Simulation summary

orthorhombic IF$_5$ in Cmc2$_1$ by MS1 => calculated electronic band gap 5.3 eV